initially unpassivated gold (111) surface with oxygen adsorbed to an areal density of 13.7 atoms/nm², reaction O(g) → O(surface), A = 0.87 nm² per surface cell | r2SCAN+rVV10 (remark: this method missed its lab check; a rebuilt layer, which a real surface needn't reach) | integral reaction energy at this coverage, averaged from zero coverage: -2.97 eV
O adsorbed at 7.2 per nm² on Cl-terminated Ge(111) (one Cl on each top Ge), reaction H2O(g) → O(surface) + H2(g), A = 1.25 nm² per surface cell | RPBE//r2SCAN+rVV10 (remark: r2SCAN+rVV10 missed its lab check on metals; a rebuilt layer, which a real surface needn't reach) | integral reaction energy at this coverage, averaged from zero coverage: 0.68 eV
initially bare Rh(111), after adsorbing 4.0 O per nm², reaction H2O(g) → O(surface) + H2(g), 0.75 nm² cell | r2SCAN+rVV10 (remark: this method missed its lab check; r2SCAN+rVV10's magnetism here may be an artefact) | integral reaction energy at this coverage, averaged from zero coverage: 0.21 eV